Simulation summary

crystal	symmetry	method	result
rhombohedral CaMnF<sub>6</sub>	R-3, no. 148	HSE06	sizes of the largest moments within atomic spheres (Mn) 2.53 μB
monoclinic Mg(NO<sub>3</sub>)<sub>3</sub>	Cc, no. 9	HSE06	sizes of the largest moments within atomic spheres (O) 0.21 μB
monoclinic AlTaW<sub>2</sub>O<sub>8</sub>	P2/c, no. 13	HSE06	sizes of the largest moments within atomic spheres (W) 0.80 μB
orthorhombic LiCoP<sub>3</sub>O<sub>9</sub>	P2<sub>1</sub>2<sub>1</sub>2<sub>1</sub>, no. 19	HSE06	sizes of the largest moments within atomic spheres (Co) 2.66 μB